Calculated properties

At the PBEsol ΔSCF on r2SCAN geometries level, substitutional magnesium on the silicon site in 4H-silicon carbide (4H polytype, charge -2, on the Si site with 4 C at 1.88 to 1.89 Å, atom: C with 3 Si at 1.81 Å and 1 Mg at 2.08 Å, 2.1 Å from the defect) (remark: such values missed their lab check) shows a ΔE<sub>B</sub>(C 1s) relative to the same site in the perfect lattice of -1.93 eV and a C 1s core-level binding energy shift relative to the average over C sites in the perfect crystal of -1.96 eV.

At the PBEsol ΔSCF on r2SCAN+rVV10 geometries level, a C atom (bonded to H and 2 O, and to Ru of the surface) of intact adsorbed HCOOH on clean RuAl(110) slab (surface coverage 1.00 nm⁻²) (remark: not checked against measurements; at best metastable, as a reacted form is lower) shows a ΔE<sub>B</sub>(C 1s) with Φ of the adsorbate-free surface added, referenced to the C site bonded to H and 2 O in gaseous HCOOH of -4.10 eV.

At the PBEsol ΔSCF on r2SCAN+rVV10 geometries level, a C atom (in C4H12NSi; bonded to 3 H and Si; one of 2 alike) of the adsorbed product of the step O-H* + SiMe2(NMe2)2 → O-SiMe2(NMe2)* + HNMe2 on surface-hydroxylated m-HfO<sub>2</sub>(-111) (2.3 OH_t and 2.3 OH_br per nm²) (surface coverage 0.76 nm⁻²) (remark: not checked against measurements; the product may have lower forms) shows a C 1s binding energy shift relative to C bonded to 3 H and one Si in gas-phase SiMe2(NMe2)2 of -0.26 eV.

At the PBEsol ΔSCF on r2SCAN+rVV10 geometries level, a C atom (bonded to 2 H, C and Ga; one of 2 alike) of intact adsorbed GaEt3 on Al<sub>2</sub>O<sub>3</sub>(0001) (α phase, clean surface) (surface coverage 0.73 nm⁻²) (remark: not checked against measurements; at best metastable, as a reacted form is lower) shows a core-level C 1s binding-energy shift (relative to C bonded to 2 H, C and Ga in gaseous GaEt3) of -0.30 eV.

At the PBEsol ΔSCF on r2SCAN+rVV10 geometries level, a C atom (in C4H10AlO4; bonded to 3 H and C; one of 2 alike) of the adsorbed product of the step O-AlMe(OiPr)* + O3 → O-Al(OiPr)(OOOMe)* (earlier: AlMe2(OiPr) monomer binds at O-H and loses Me as CH4) on (101) face of alpha-cristobalite SiO<sub>2</sub> carrying 4.9 hydroxyls per square nanometre as single silanols (surface coverage 0.61 nm⁻²) (remark: not checked against measurements; the product may have lower forms) shows a carbon 1s core-electron binding energy shift (ΔCEBE) relative to C bonded to 3 H and one C in gaseous (CH3)2AlOCH(CH3)2 of -0.30 eV.

According to r2SCAN ΔSCF on r2SCAN+rVV10 geometries, a C atom (in C5H7O2; bonded to 3 H and C; one of 2 alike) of reacted acetylacetone (enol) (split into C5H7O2 (on Mg) and H (on O)) on clean MgO(100) slab (surface coverage 0.71 nm⁻²) (remark: not checked against measurements; other products may be lower) has a ΔE<sub>B</sub>(C 1s) relative to C bound to 3 H and C (non-H neighbor at 1.49 Å) in the free Hacac molecule of -1.68 eV, an initial-state part of the C 1s shift (relative to C bonded to 3 H and C in gaseous Hacac, 1.49 Å from its heavy neighbour) of -0.76 eV and a final-state (screening) part of the C 1s shift (relative to C bonded to 3 H and C in gaseous Hacac, 1.49 Å from its heavy neighbour) of -0.92 eV.

At the r2SCAN ΔSCF on r2SCAN+rVV10 geometries level, a C atom (bonded to 3 H and Si; one of 3 alike) of intact adsorbed SiMe3(OEt) on pristine ruthenium (0001) substrate (surface coverage 0.99 nm⁻²) (remark: not checked against measurements; at best metastable, as a reacted form is lower; the hole is probably overscreened in this small cell; a charge-transfer final state, so the main line may lie higher) shows a core-level C 1s binding-energy shift (relative to C bonded to 3 H and Si in gaseous SiMe3(OEt), after adding the adsorbate-free surface's work function) of 0.43 eV and a final-state (screening) part of the C 1s shift (relative to C bonded to 3 H and Si in gaseous SiMe3(OEt), after adding the adsorbate-free surface's work function) of -1.26 eV.

According to PBEsol ΔSCF on r2SCAN+rVV10 geometries, a C atom (bonded to 3 H and Si; one of 3 alike) of intact adsorbed SiMe3(NEt2) on pristine molybdenum (110) substrate (surface coverage 0.89 nm⁻²) (remark: not checked against measurements) has a core-level C 1s binding-energy shift (relative to C bonded to 3 H and Si in gaseous SiMe3(NEt2), after adding the adsorbate-free surface's work function) of -0.66 eV.

According to r2SCAN ΔSCF on r2SCAN+rVV10 geometries, a C atom (in C4H13AlN; bonded to 2 H, N and C) of reacted AlH3(NEtMe2) (split into C4H13AlN (on Cu) and H (on Cu)) on pristine copper (111) substrate (surface coverage 1.14 nm⁻²) (remark: not checked against measurements; other products may be lower; the hole is probably overscreened in this small cell) has a core-level C 1s binding-energy shift (relative to C bonded to 2 H, N and C in gaseous AlH3(NEtMe2), after adding the adsorbate-free surface's work function) of -0.82 eV and a final-state (screening) part of the C 1s shift (relative to C bonded to 2 H, N and C in gaseous AlH3(NEtMe2), after adding the adsorbate-free surface's work function) of -1.95 eV.

According to HSE06 ΔSCF on r2SCAN geometries, the magnesium–oxygen complex (Mg<sub>C</sub>–O<sub>C</sub>) in C (carbon) (Fd-3m) (charge -2, atom: C with 3 C at 1.47 to 1.49 Å and 1 Mg at 1.85 Å, 1.8 Å from the defect) (remark: such values missed their lab check) has a C 1s core-level shift relative to the perfect crystal of -4.88 eV.

At the RPBE ΔSCF on r2SCAN+rVV10 geometries level, a C atom (bonded to 2 C and O, and to Ni of the surface) of intact adsorbed hexafluoroacetylacetone (enol) on pristine (010) facet of Pnma NiSi (smallest lattice constant b) (surface coverage 0.89 nm⁻²) (remark: not checked against measurements; the thin slab distorts; the surface is metastable, as it has a lower form) shows a core-level C 1s binding-energy shift (relative to C bonded to O and 2 C in gaseous Hhfac, 1.23, 1.43 and 1.54 Å from its heavy neighbours, after adding the adsorbate-free surface's work function) of -3.44 eV.

According to PBEsol ΔSCF on r2SCAN+rVV10 geometries, a C atom (bonded to 3 H and O; one of 4 alike) of intact adsorbed Hf(OMe)4 on O/TiN(111) (1 ML in bulk-continuation N sites, 1/3 of the O present as OH) (surface coverage 1.08 nm⁻²) (remark: not checked against measurements; an idealized termination; the hole is probably overscreened in this small cell) has a core-level C 1s binding-energy shift (relative to C bonded to 3 H and O in gaseous Hf(OMe)4, after adding the adsorbate-free surface's work function) of -0.93 eV.